Computed values

Q: What does r2SCAN+rVV10 give for Ho-doped tetragonal (P42/nmc) ZrO₂ with Ho on 18.8% of cation sites and compensating vacancies on 4.69% of O sites (fully relaxed Zr₂₆Ho₆O₆₁ supercell, one special quasi-random structure) (remark: not checked against measurements; nearer to cubic than to tetragonal)?
A: The shortest edge of the pseudocubic cell is 5.140 Å, the middle edge of the pseudocubic cell is 5.143 Å and the longest edge of the pseudocubic cell is 5.146 Å.